Within DFT (r2SCAN), gallium substituting for hafnium near the interface of amorphous HfO₂ on amorphous InGaZn₄O₇ (0.4 Å into the amorphous HfO2 from interface 2, at a site bonded to 7 O, Fermi level at the VBM of amorphous InGaZn4O7, against α-Ga and hcp Hf) (remark: one site in one model; not checked against measurements) is found to have an E_form(q = +1) of 6.66 eV, an E_form(q = 0) of 7.51 eV and an E_form(q = -1) of 7.88 eV.

A Ga atom (bonded to 4 O; 3.63 Å from the defect) at an O vacancy (charge 0; the missing O was bonded to 1 In and 2 Ga; nearest metals In at 1.7 Å, Ga at 1.8 Å, Ga at 2.8 Å, Ga at 3.1 Å and In at 3.3 Å) in amorphous ternary oxide containing indium and gallium in a mole ratio of 1 to 2 was studied in HSE06 on r²SCAN geometries (remark: such values missed their lab check; a learned potential made the glass; includes a lasting rearrangement of the glass), where its ⁷¹Ga quadrupolar coupling constant C_Q equals 18.8 MHz.

Within rev-vdW-DF2 on r²SCAN+rVV10 geometries, the reaction Si-O + HF → Si-F + H-O of one molecule with one Si-O bond in Na₂Si₂O₅ in the amorphous state (typical-bond average, N = 3) (remark: the same calculation in r2SCAN+rVV10 missed its lab check on reaction energies; a learned potential made the glass; the search is unsure in glasses with a metal) is found to have a reaction energy relative to the gas-phase molecule and the pristine glass (negative = exothermic) of -0.03 eV.

Within DFT (r2SCAN), an O atom (bonded to 2 In and 1 Zn; 3.40 Å from the defect) at an O vacancy with one H 3.5 Å away (charge -1; as H on metal; the missing O was bonded to 1 In, 1 Ga and 1 Zn; the metals nearest to the vacant site are Zn at 1.7 Å, In at 1.9 Å, In at 2.4 Å, Zn at 3.3 Å and In at 3.4 Å) in non-crystalline In–Ga–Zn oxide with [In]:[Ga]:[Zn] = 2:1:2 (remark: not checked against measurements; a learned potential made the glass; it may ionize in a larger cell; metals trap two of the electrons, and in HSE06 such forms are almost never as stable as charge +1; without the cell's charged background, about 0.2 eV higher per unit of positive charge; with the core hole its sign may differ) is found to have an initial-state O 1s core-level binding energy shift relative to the O average in the defect-free film of -0.33 eV and an O 1s binding energy shift without final-state effects, relative to the same atom in the absence of the defect of 0.15 eV.

Within ωB97M-V/SMD//B3LYP-D4, the aqueous cleavage of the Si-N bond of Si(OSi(OH)3)(OH)2-NHSiH3 (a cluster model of nitride with silica on it) by HO2⁻ (keeping its O-O bond) (3 additional explicit water molecules, 1 M etchant, associative mechanism) (remark: this method missed its lab check) is found to have an electronic energy of the reactant complex relative to the isolated reactants of -100.6 kJ/mol, an electronic energy of TS1 (Si–O bond formation) relative to the isolated reactants of -69.6 kJ/mol, an electronic energy of adduct IM1 with respect to the separated reactants of -90.4 kJ/mol, a TS2 electronic energy (H transfer, vs. free reactants) of -50.9 kJ/mol, an electronic energy change on forming the second intermediate (an adduct) from the isolated reactants of -102.5 kJ/mol and an electronic energy of the third saddle point (Si-N breaking) relative to the separated-reactant limit of -78.0 kJ/mol.

an La_Hf–V_O pair at the 180° domain wall lying in the (100) plane of the polar o-phase (Pca2₁) of HfO₂ (tetragonal-reversed, polar-in-register wall, charge +1, positions (0, 0, 0) and (-0.25, -0.25, 0.25) of the non-polar parent unit cell, 3-fold coordinated O, one defect every 51 Å² of wall) was studied in LDA on r²SCAN+rVV10 geometries (remark: not checked against measurements; uncorrected for its images' field, which can attract the wall), where its magnitude of the defect energy difference between the two domains equals 0.000 eV.

A defect pair of a hafnium-for-zirconium substitution and a germanium-for-zirconium substitution in baddeleyite (ZrO₂) (charge +1, spin 1/2, about C1 symmetry, nucleus: Ge with 6 O at 1.85 to 2.15 Å, part of the defect, 2.88 Å from the atom with the most spin) was studied in DD-PBE0 on HSE06 geometries (remark: the isotropic part lacks core polarization), where its ⁷³Ge Fermi contact hyperfine interaction equals -0.46 MHz and its ⁷³Ge anisotropic hf coupling A_aniso (A∥ = A_iso + 2A_aniso) equals -0.10 MHz.

Within RPBE//rev-vdW-DF2, Si₂Cl₆ adsorbed on the CH₂CHCH₂-precovered Si-terminated CoSi₂(111) surface (5.4 CH₂CHCH₂/nm²) (lateral cell area: 1.12 nm²) (remark: the same calculation in rev-vdW-DF2 missed its lab check on clean surfaces; the surface itself rearranges) is found to have a binding energy to the surface (negative if bound) of 0.44 eV and a coverage-induced change in adsorption energy from the clean surface (positive if weaker) of 0.06 eV.

Within DFT (r2SCAN), magnesium substituting for gallium near the interface of amorphous HfO₂ on amorphous InGa₃Zn₂O₈ (distance to interface 2 = 0.5 Å, in a-InGa₃Zn₂O₈, O coordination number 4) (remark: one site in one model; a metastable level in HSE06; involves a charge at which the stack's own anions bond to each other; the same calculation in HSE06 missed its lab check) is found to have a (+1/0) charge transition level above the a-InGa₃Zn₂O₈ VBM of 0.67 eV.

Within DFT (r2SCAN), a Zn atom (bonded to 5 O; 3.75 Å from the defect) at an O vacancy with one H 4.1 Å away (charge -1; as H on metal; the missing O was bonded to 1 In and 3 Zn; the metals nearest to the vacant site are In at 1.4 Å, Zn at 1.8 Å, Zn at 2.1 Å, Zn at 2.7 Å and Zn at 3.3 Å) in amorphous ternary oxide containing indium and zinc in a mole ratio of 1 to 3 (remark: not checked against measurements; a learned potential made the glass; it may ionize in a larger cell; metals trap two of the electrons, and in HSE06 such forms are almost never as stable as charge +1; without the cell's charged background, about 0.2 eV higher per unit of positive charge; with the core hole its sign may differ) is found to have an initial-state Zn 1s core-level binding energy shift relative to the Zn average in the defect-free film of -0.64 eV and a Zn 1s binding energy shift without final-state effects, relative to the same atom in the absence of the defect of 0.04 eV.

Within r²SCAN+rVV10, a Si-centred dangling bond with mixed Si₂Ge back-bonding near SiO₂ on Si-strained Si₀.₅Ge₀.₅(001) (0.8 Å into the Si0.5Ge0.5 from interface 2, total charge 0, reaction: Si• + HF → Si-F + H) (remark: one path at one site in one model; not checked against measurements) is found to have an E(separated products) − E(separated reactants) of 0.25 eV.

the reaction Ta(CH3)2(NH)Cl2* → Ta(CH3)(NH)Cl2* + CH3* on N-terminated ε-TaN(10-11) was studied in rev-vdW-DF2, where its zero-point energy correction to the forward activation energy equals -0.05 eV.

Within HISS, a defect pair of a missing silicon atom and a phosphorus-for-silicon substitution in quartz (SiO₂) (P3₂21, #154) (total magnetic moment 1 μB for q = -2 and 0 μB for q = -3, metastable configuration at q = -3) (remark: one charge is never the lowest (negative U); an unsure charge correction; one vibration describes it poorly; such barriers missed their lab check, and real ones can be far lower) is found to have a classical barrier for electron capture at charge state -2 (configuration-coordinate diagram) of 0.13 eV and a Marcus barrier for electron capture in charge state -2 of 0.21 eV.

One impact of a neutral 25 eV Ne atom on monolayer of MoS2 (incident along the normal, aimed at a point 0.1 Å from the highest Mo atom, on a line that passes 1.77 Å from S at the top and 1.80 Å from S at the top, slab at 0 K) was studied in r²SCAN molecular dynamics (remark: one trajectory, not a mean), where its final kinetic energy of the remaining atoms after 701 fs equals 8.12 eV, its ΔPE at the last time step (701 fs) equals 4.71 eV and its heat carried away to the surrounding material via damping during the entire 701 fs simulation equals 4.00 eV.

Si_i near the SiO₂/Si₃N₄ interface (1.8 Å into the amorphous SiO2 from interface 1, bonded to 1 N + 2 O + 1 Si at charge +2, bonded to 2 O + 2 Si at charge 0) was studied in TASK (remark: one site in one model; a metastable level in HSE06; includes a wider rearrangement of the stack; the defect moves or rebonds away from this site; the same calculation in HSE06 missed its lab check), where its (+1/0) charge transition level above the a-Si₃N₄ VBM equals 0.40 eV.

Within r²SCAN-D4/SMD//B3LYP-D4, silicon–oxygen bond rupture by F⁻ together with NH₄⁺ in water for the Si(CH₃)₂(OH)–OSi(OH)₃ cluster representing a low-k organosilicate (3 extra explicit H2O, [preassociated etchant] = 1 M, associative mechanism) (remark: this method missed its lab check; the change with temperature is unreliable) is found to have a log10 of the pseudo-first-order Eyring rate constant per bond in s⁻¹ at 80 °C and 1 mol/L preassociated etchant of 1.4.

Within ωB97X-D3(BJ), the reactant adduct in the vapor-phase ligand-exchange step IrF₆ + Ga(CH₃)₃ → Ir(CH₃)F₅ + Ga(CH₃)₂F (quartet state) is found to have a r_Ga–F (bond formed during the reaction) of 1.95 Å and a Mayer bond index of the Ga-F bond that the reaction creates of 0.46.

Within r²SCAN+rVV10, a 2-atom In cluster on bare NiAl(110) (lowest form found, unreacted with the surface) (remark: this method missed its lab check) is found to have an Eb/n relative to isolated adatoms (positive = attractive) of 0.06 eV, an E_(N−1) + E1 − EN (adsorbed clusters and isolated adatom) of 0.12 eV and a per-atom atomisation energy of the adsorbed cluster into gas-phase atoms, leaving the clean slab of 2.91 eV.

polar orthorhombic (Pca21) Hf₀.₂₅Zr₀.₇₅O₂ with Si on 3.12% of the cation sites (stress-free, single Zr₂₄Hf₇SiO₆₄ special quasirandom structure, lowest-barrier path found without constraints for polarization reversal in 32 formula units) was studied in DFT (r2SCAN) (remark: not checked against measurements), where its polarization reversal barrier equals 6.2 meV per formula unit.

Within HSE06 on r²SCAN geometries, an O atom (bonded to 3 In; 3.69 Å from the defect) at an O vacancy holding one H (charge -1; as H on metal; the missing O was bonded to 4 In; nearest metals In at 1.9 Å, In at 2.0 Å, In at 2.3 Å, In at 2.9 Å and Zn at 3.7 Å) in amorphous ternary oxide containing indium and zinc in a mole ratio of 5 to 1 (remark: such values missed their lab check; a learned potential made the glass; it may ionize in a larger cell; metals trap two of the electrons, and in HSE06 such forms are almost never as stable as charge +1) is found to have a NQCC C_Q for ¹⁷O of 4.77 MHz.

B on C's site next to Ge on Si's site in 4H-SiC (P63mc) (4H polytype, charge 0, spin 1/2, on the hexagonal site of Si and the quasi-cubic site of C, about C1 symmetry, nucleus: B with 3 Si at 1.91 to 1.98 Å and 1 Ge at 2.01 Å, part of the defect and with the most spin) was studied in hybrid DFT (HSE06) (remark: in a test radical the isotropic part was over 25% off the all-electron value), where its boron-11 hyperfine tensor eigenvalue closest to zero equals -12.0 MHz, its boron-11 HFC principal value (second largest in magnitude) equals -12.7 MHz, its principal ¹¹B hyperfine coupling constant with the largest absolute value equals 53.6 MHz and its core contribution to A_iso(¹¹B) equals -28.6 MHz.

Within r²SCAN+rVV10, the etch step (*N)2(*NH)Si(NH2) + HF(g) + NH3(g) → (*N)(*NH)SiF(NH2) + *NH + NH3(g) (HF breaking the Si-N back bond (to *N), with NH3 as the proton's relay) on amorphous Si3N4 with 4.3 NH2 and 4.3 NH per nm² (at the Si that starts bonded to N at 1.71, N at 1.71, N at 1.81 and N at 1.85 Å, whose 1.81 Å bond breaks, 1.16 nm² cell) (remark: a proton is already shared or passed in the adsorbed state; one patch of a glass that a learned potential made; one site of one small amorphous model; the surface is metastable, as it has a lower form) is found to have a ZPE(TS) − ZPE(adsorbed reactant) of 0.02 eV and a zero-point contribution to the pre-reaction co-adsorption energy of the two molecules of 0.17 eV.

the gas-phase formation of HfH₄ and SiH₃F from HfH₃F and SiH₄ via ligand exchange was studied in transition-state theory with Eckart tunneling on ωB97M-V//ωB97X-D3(BJ) (remark: not checked against measurements), where its log10 of the bimolecular rate constant in cm³/(molecule·s) at 100 °C (high-pressure limit) equals -27.7, its log10 of the bimolecular rate constant in cm³/(molecule·s) at 200 °C (high-pressure limit) equals -24.2, its log10 of the bimolecular rate constant in cm³/(molecule·s) at 300 °C (high-pressure limit) equals -22.0 and its log10 of the bimolecular rate constant in cm³/(molecule·s) at 400 °C (high-pressure limit) equals -20.5.

An O atom (bonded to 4 In; 3.18 Å from the defect) at an O vacancy holding one H (charge +1; as H on metal; the missing O was bonded to 3 In; nearest metals In at 2.1 Å, In at 2.2 Å, In at 2.5 Å, Zn at 3.1 Å and Zn at 3.1 Å) in amorphous ternary oxide containing indium and zinc in a mole ratio of 2 to 1 was studied in HSE06 on r²SCAN geometries (remark: such values missed their lab check; a learned potential made the glass), where its NQCC C_Q for ¹⁷O equals 3.67 MHz.

Within LAK on r²SCAN geometries, a Zn atom (bonded to 4 O; 3.48 Å from the defect) at an O vacancy holding one H (charge -1; as H on metal; the missing O was bonded to 4 Zn; nearest metals Zn at 1.6 Å, Zn at 1.6 Å, Zn at 1.8 Å, Zn at 2.1 Å and Zn at 3.3 Å) in amorphous ternary oxide containing indium and zinc in a mole ratio of 1 to 2 (remark: such values missed their lab check; a learned potential made the glass; it may ionize in a larger cell; metals trap two of the electrons, and in HSE06 such forms are almost never as stable as charge +1; the sign means little, as η is near 1) is found to have a nuclear quadrupole coupling constant C_Q of ⁶⁷Zn of 17.8 MHz.

H elimination from adsorbed SiHCl₃ to adsorbed SiCl₃ on Si-terminated RhSi(011) (MnP-type, lattice axes b < a < c) carrying 20.2 Rh/nm² (lateral cell area: 1.58 nm²) was studied in r²SCAN+rVV10//rev-vdW-DF2 (remark: the same calculation in rev-vdW-DF2 missed its lab check on clean surfaces' barriers; an adsorbed state may be short-lived; it may split as it lands; the path may rise further; only an estimate, as no saddle converged; further bonds break past the saddle), where its transition-state energy relative to the adsorbed reactant equals 0.20 eV.

Within PBEsol ΔSCF on r²SCAN+rVV10 geometries, a surface Ti atom (bonded to 8 Si, and to C and Ru of the adsorbate; level with the adsorbate-free surface's top heavy atom; one of 2 alike) beside intact adsorbed RuCp2 on bare C54-TiSi2(001) (coverage 0.64 per nm²) (remark: its lab check passed, but had no case like this; the thin slab distorts; the surface is metastable, as it has a lower form; partly dissociated, with a bond stretched by over 18%; a bond of the surface opens) is found to have a titanium 2p3/2 core-electron binding energy shift (ΔCEBE) from the same level in the substrate of 0.61 eV.

The recoil ejection of GeBr from the surface of bare buckled-dimer Ge(100)-p(2×2) + Br (6.3 nm⁻²) (single trajectory, recoil energy 7.012 eV, whole GeBr group kicked along the outward surface normal, 3 Ge–Ge bonds to the surface, group's Ge atom 2.18 Å below the topmost atom, 1.28 nm² cell, 0 K) was studied in r²SCAN molecular dynamics, where its ΔPE at 190.74 fs equals 4.94 eV, its ΔPE at 240.33 fs equals 5.33 eV and its ΔPE at 295.15 fs equals 5.34 eV.

Within hybrid DFT (HSE06), Sr on Hf's site next to Ta on Hf's site in monoclinic HfO2 (P21/c) (charge 0, spin 1/2, about C1 symmetry, nucleus: Ta with 7 O at 1.86 to 2.23 Å, part of the defect, 3.87 Å from the atom with the most spin) is found to have an atomic spin population (Voronoi partitioning) of 0.000 electrons.

PtSSe over ZrS₂ (Se, Pt and S planes from the bottom up) under AbC AbC-to-AbC BcA sliding (stacking listed bottom to top, anions in uppercase, layers strained to a common in-plane lattice constant) was studied in optB86b-vdW (remark: not checked against measurements; sensitive to the choice of valence shells), where its interlayer binding energy in AbC AbC stacking equals 23.05 meV/Å², its energy barrier for sliding out of AbC AbC stacking equals 31.15 meV per unit cell, its areal energy barrier to sliding, leaving the AbC AbC stacking configuration equals 2.716 meV/Å², its interlayer sliding barrier out of the AbC BcA stacking equals 6.30 meV per unit cell and its peak sliding shear stress from the AbC AbC stacking configuration equals 561 MPa.

An ordered monolayer of the phosphonic acid C6H7O3P (R-PO(OH)2 → RPO3H* + ½ H2, R = phenyl) on bare Nb(110) (5.21 molecules per nm², 2 per cell) was studied in rev-vdW-DF2 (remark: a packing that reacted further is lower, so the layer may not last), where its average number of bonds formed with the substrate equals 3 per molecule and its mean molecule–substrate oxygen–niobium bond distance equals 2.28 Å.

Within rev-vdW-DF2//r²SCAN+rVV10, the etch step H2O2(g) → H2O (near the surface, with no covalent bond to it) + O (on a further Si), with the surface's Si-Si parted, and Si-H formed (the first reaction of H2O2 near the Si-Si back bond of (*Si)3Si(OH)) on Si(111) surface with each topmost Si atom bonded to one H atom (1.15 nm² slab model) (remark: not checked against measurements) is found to have an E_ads = E(surface + reactant) − E(surface) − E(reactant) of -0.42 eV and a ΔE_rxn from isolated reactants to product of -3.15 eV.